Calculated properties

DFT-PBE run on Li2Na3Ag3Se4 (Cm, no. 8) finished: mean distance d_avg of the 11 nearest atoms from the Li site = 3.266 Å